* SnGeSi6 (space group Pm): GGA-PBEsol average volume per atom 21.9 Å3/atom
* ZnCuBe₄ (space group F-43m): PW91 calculated energy band gap 0.00 eV
* CoNi₃Fe₃Mn (space group Pmm2), at p = 3 GPa: GGA-PBEsol DOS within ~0.4 eV of EF 1.223 states/eV per atom, spin polarisation near the Fermi level -26.96 %, maximum spin magnetic moment on a single atom 2.779 μ_B
* Sn₂CuPd (space group P3m1), lattice fixed to that of AuCuSn₂: GGA-PBE DOS within ~0.4 eV of EF 0.464 states/eV per atom